DFT results

HfCu4Si2 (P42/mnm) by r²SCAN → net magnetic moment μ 0.0 μB/atom